Computed values

DFT (r2SCAN) gives BaCuScS3 [Cmcm] a binding energy of a hydrogen-like donor of 46.8 meV, an orbital radius of a hydrogen-like donor of 8.9 Å and a static permittivity that screens a point charge of 17.3.

DFT (r2SCAN) predicts that LiTlHgZnS4 [I-4] has a binding energy of a hydrogen-like donor of 13.8 meV, an orbital radius of a hydrogen-like donor of 38.8 Å and a static permittivity that screens a point charge of 13.5.

DFT-LDA predicts that rock-salt MgSe [Fm-3m] has a binding energy of a hydrogen-like donor of 16.0 meV, an orbital radius of a hydrogen-like donor of 26.2 Å and a static permittivity that screens a point charge of 17.0.

DFT (r2SCAN) gives Cd2InGaGe2N6 [P21] a binding energy of a hydrogen-like donor of 14.3 meV, an orbital radius of a hydrogen-like donor of 43.8 Å and a static permittivity that screens a point charge of 11.5.

r2SCAN+rVV10 gives HgZnBeTe3 [C222_1] a binding energy of a hydrogen-like donor of 17.3 meV, an orbital radius of a hydrogen-like donor of 31.8 Å and a static permittivity that screens a point charge of 13.0.

DFT (r2SCAN) predicts that SnGe4Si3 [P-43m] has a binding energy of a hydrogen-like donor of 8.9 meV, an orbital radius of a hydrogen-like donor of 54.5 Å and a static permittivity that screens a point charge of 14.9.

r2SCAN+rVV10 predicts that hexagonal ZnTe [P6_3mc] has a binding energy of a hydrogen-like donor of 16.3 meV, an orbital radius of a hydrogen-like donor of 43.9 Å and a static permittivity that screens a point charge of 10.0.

DFT (r2SCAN) gives Pb2YTaO6 [C2/c] a binding energy of a hydrogen-like donor of 1.5 meV, an orbital radius of a hydrogen-like donor of 68.0 Å and a static permittivity that screens a point charge of 73.4.

r2SCAN+rVV10 predicts that Zn2InAsTe2 [Imm2] has a binding energy of a hydrogen-like donor of 7.8 meV, an orbital radius of a hydrogen-like donor of 77.2 Å and a static permittivity that screens a point charge of 12.0.

r2SCAN+rVV10 predicts that HfS3 [P21/m] has a binding energy of a hydrogen-like donor of 211.9 meV, an orbital radius of a hydrogen-like donor of 3.5 Å and a static permittivity that screens a point charge of 9.4.

DFT (r2SCAN) gives Bi2Sn2O7 [Cc] a binding energy of a hydrogen-like donor of 13.1 meV, an orbital radius of a hydrogen-like donor of 22.6 Å and a static permittivity that screens a point charge of 24.2.

r2SCAN+rVV10 predicts that HgCdSeS [I2_12_12_1] has a binding energy of a hydrogen-like donor of 2.3 meV, an orbital radius of a hydrogen-like donor of 188.3 Å and a static permittivity that screens a point charge of 16.6.

DFT (r2SCAN) gives BaSrBiInO6 [Pc] a binding energy of a hydrogen-like donor of 24.2 meV, an orbital radius of a hydrogen-like donor of 15.8 Å and a static permittivity that screens a point charge of 18.6.

DFT (r2SCAN) predicts that SrGeN2 [P2_1/c] has a binding energy of a hydrogen-like donor of 20.46 meV, an orbital radius of a hydrogen-like donor of 21.4 Å and a static permittivity that screens a point charge of 16.5.

DFT (r2SCAN) gives In4Sn3O12 [P-1] a binding energy of a hydrogen-like donor of 11.5 meV, an orbital radius of a hydrogen-like donor of 37.1 Å and a static permittivity that screens a point charge of 16.8.

r2SCAN+rVV10 gives Ca3GeSe2S2 [P3_1] a binding energy of a hydrogen-like donor of 20.8 meV, an orbital radius of a hydrogen-like donor of 26.1 Å and a static permittivity that screens a point charge of 13.1.